Simulation summary

- non-crystalline In–Ga–Zn oxide with [In]:[Ga]:[Zn] = 3:1:1, O atom (bonded to 4 In; 2.85 Å from the defect) at an O vacancy (charge 0; the missing O was bonded to 3 In; nearest metals In at 1.7 Å, In at 1.8 Å, In at 2.2 Å, In at 3.2 Å and Ga at 3.6 Å): HSE06 on r²SCAN geometries (remark: such values missed their lab check; a learned potential made the glass) ¹⁷O quadrupole coupling constant (C_Q) 2.05 MHz
- HfO2 (polar orthorhombic, Pca2_1) co-doped with Gd on 3.12% and Sc on 3.12% of cation sites, with charge-compensating vacancies on 1.56% of the O sublattice, mechanically free, single Hf30GdScO63 SQS, monodomain, long axis as 1, polarization as 3, sign of P taken from the fluorite reference: DFT (PBEsol) (remark: not checked against measurements) e33 -1.23 C m⁻², e31 -1.35 C m⁻², e32 -1.26 C m⁻², e15 -0.19 C m⁻², e24 0.67 C m⁻²
- bare monoclinic WO3(001), reaction SiMe3(NMe2) → SiMe3* + NMe2* (dissociative adsorption), 1.08 nm² cell: HSE06-D3(BJ)//r²SCAN+rVV10 (remark: not checked against measurements; a structure isn't fully relaxed) energy of the product relative to the separated reactants -0.57 eV
- amorphous Si36N22C28H54 (SiCN:H, [H] = 39 at.%), reaction Si-CH3 + CH3OH → Si-OCH3 + CH4 of one molecule with one Si-CH3 bond, one bond chosen as representative, 1.86 Å long, coordination 3 N + 1 C at the attacked Si and 3 H + 1 Si at the leaving C, angles to the bond at that C 109°, 112°, 113°: transition-state theory on r²SCAN+rVV10 (remark: not checked against measurements; the glass is a bond-switching model; may be several orders of magnitude too high; no tunnelling or back reaction) base-10 logarithm of the unimolecular rate constant in s⁻¹ for reaction of the pre-reactive complex at 25 °C -26.6, lg r at 25 °C (reaction frequency r per bond in s⁻¹, gas uptake equilibrated at 1 bar) -26.6
- hexagonal ZrB2 [P6/mmm], AlB2-type phase, under pure shear stress on (11-22) along [11-2-3]: DFT (r2SCAN) E_strain at shear strain γ = 1.4% 1.2 meV/atom, E_strain at shear strain γ = 3.5% 7.4 meV/atom, E_strain at shear strain γ = 7% 29.3 meV/atom, E_strain at shear strain γ = 10.5% 65.0 meV/atom, E_strain at shear strain γ = 14% 113.6 meV/atom, E_strain at shear strain γ = 17.5% 175.1 meV/atom
- one added water molecule (whole or as two hydroxyls) in amorphous In-Ga oxide (In:Ga = 3:1), at a site beside a void where it rests at charge 0 as two hydroxyls, with O bonded to Ga at 1.85 Å, In at 2.14 Å, and O bonded to In at 2.13 Å, In at 2.63 Å, Fermi level at the conduction band minimum, against water vapour: DD-PBE0 (remark: a learned potential made the glass; not checked against measurements, and a related check on crystals missed; without dispersion; one site in one model) energy of formation for charge state 0 -0.88 eV
- zinc-blende GeSi, carbon substituting for germanium (CGe), ordered model, charge q = 0: PBEsol (partly with r²SCAN force constants) + T-matrix and Boltzmann transport (remark: the same calculation in r2SCAN missed its lab check; the real, disordered material conducts heat much less well) critical defect density n_c for a 10% loss of lattice thermal conductivity (LTC) at room temperature 1.2e+19 cm⁻³, critical defect density n_c for a 50% loss of lattice thermal conductivity (LTC) at room temperature 1.8e+20 cm⁻³
- the gas-phase reaction GaCl2(OPh) → GaCl2 + OPh: ωB97M-V//PBE0-D3(BJ) (remark: not checked against measurements) BDE at 298 K 282.4 kJ/mol, ΔG_rxn at 298 K and 1 bar 230 kJ/mol, ΔG_rxn at 500 K and 1 bar 192 kJ/mol, ΔG_rxn at 700 K and 1 bar 154 kJ/mol